Calculated properties

When Al-Te-O glass (cation ratio Al:Te = 42:58) is calculated with r2SCAN+rVV10 (remark: a learned potential made the glass; this method failed its lab check; its conductivities tend to be low), the Allen-Feldman thermal conductivity at 300 K is 0.575 W/(m K) and the thermal diffusivity at 300 K is 0.276 mm²/s.